First-principles data

crystal	symmetry	case	functional	remark	result
BN	F-43m	Mg on B's site, charge 0, spin 1/2, about C3v symmetry, nucleus: B with 4 N at 1.55 to 1.57 Å, 2.74 Å from the atom with the most spin, mean of 3 alike	HSE06 hybrid DFT	in a test radical the isotropic part was over 25% off the all-electron value	isotropic ¹¹B hyperfine coupling a -4.46 MHz; axial ¹¹B hyperfine coupling b (A∥ = a + 2b) 0.58 MHz
the reaction Ru(EtCp)(dmpd)* → Ru(CH3C(CH)CHC(CH2)CH3)(EtCp)* + H* on Ru(10-15) precovered with 5.9 O per nm²	-	1.69 nm² cell, dmpd: 2,4-dimethylpentadienyl	harmonic transition-state theory on rev-vdW-DF2	this method missed its lab check on clean surfaces' barriers; the layer rearranges into a higher form than its reference, and a lower one may exist; the search may have missed a lower arrangement of the layer; may be too fast, as any rise to the separated fragments isn't counted	log10 of the forward rate constant in s⁻¹ (200 °C) 8.8; log10 of the forward rate constant in s⁻¹ (300 °C) 9.6; log10 of the forward rate constant in s⁻¹ (400 °C) 10.2; log10 of the reaction probability per collision from the gas (300 °C, if the layer doesn't block it) 0.0
the aqueous cleavage of the Ge-Si bond of Ge(SiH3)3-SiH3 (a cluster model of SiGe) by NH2O⁻	-	3 further explicit waters, etchant at 1 mol/L, direct path with no adduct	ωB97M-V/SMD//B3LYP-D4	this method missed its lab check; rough, as its top isn't a saddle; ωB97M-V's barriers for Ge and SiGe are far above those from measured etch rates	Gibbs energy barrier at 25 °C (largest rise from the reactants or any minimum reached first) 137.3 kJ/mol; log10 of the Eyring rate per bond in s⁻¹ (25 °C, 1 mol/L of etchant) -11.3; log10 of the second-order Eyring rate constant per bond in L mol⁻¹ s⁻¹ (25 °C, dilute limit) -11.3
HCHO(ads) → CH2(ads) + O(ads) on Mo(110) at a F precoverage of 10.7 nm⁻²	-	slab cell with a surface area of 1.12 nm²	optB88-vdW//rev-vdW-DF2	the same calculation in rev-vdW-DF2 missed its lab check on clean surfaces' barriers; the layer has a lower arrangement that the search missed; the layer rearranges into a higher form than its reference, and a lower one may exist; any barrier to entering the layer is left out	energy of the transition state relative to the gas-phase reactant -1.56 eV